r2SCAN+rVV10 gives tantalum carbide (100)/ditungsten carbide (111) a work of separation of 3.58 J/m^2, a closest atomic contact across the interface of 2.02 angstrom and a contact potential difference Φ(film) − Φ(substrate) of -0.820 eV.
r2SCAN+rVV10 predicts that P-421c Pd4Se(001) on C2/m Y2Si2O7(110) (remark: this method failed a lab check: work of separation) has a work of separation of 1.11 J/m^2.
GW (G0W0@r2SCAN) predicts that dicalcium nitride hydride [Fd-3m, #227] has a theoretical VBM–CBM gap of 2.88 eV.
r2SCAN+rVV10 gives potassium hydride (100)/barium peroxide (001), coincidence cell 2 a work of separation of 0.271 J/m^2, a closest atomic contact across the interface of 2.68 angstrom and a potential step due to the interface dipole of -0.271 eV.